Computed values

DFT-r2SCAN run on SrCaLa₂Sb₂Te₂ (I4/mmm) finished: volumetric mass density = 5.32 g/cm^3, E_compound − E_competing phases = 42 meV/atom, cohesive energy = 4.39 eV per atom
DFT-r2SCAN run on ordered Sc₃In₀.₅Ga₀.₅ (P-6m2) finished: shear modulus μ = 43 GPa, Young modulus = 106 GPa
DFT-r2SCAN run on PdTiCl6 (Fdd2) finished: atomic volume = 27.7 Å³/atom
DFT-r2SCAN run on Sc₃Ni₁₃B₂ (P6/mmm) (remark: the magnetic order is undecided) finished: largest atomic magnetic moment = 0.52 Bohr magnetons, μ0M = 0.00 T, Fermi-level spin polarization magnitude = 0.00 %, energy of the lowest non-ferromagnetic order relative to the ferromagnetic state = -2 meV per magnetic atom
DFT-r2SCAN run on Y4N2Te3 (C2/m), elements: metals finished: formation energy of the most stable exchange antisite pair = 5.47 eV
DFT-r2SCAN run on Pd₅AgAu₃In(113) (P4/nmm) finished: work function φ = 4.82 eV
DD-r²SCANH with spin-orbit coupling run on chalcopyrite AgInSe2 (I-42d) finished: theoretical band gap = 0.99 eV; vs measured: band gap 1.25 eV (chalcopyrite)
r²SCAN+U run on Cu₆Ge₅O₁₄(SO₄) (P1) finished: theoretical band gap = 0.21 eV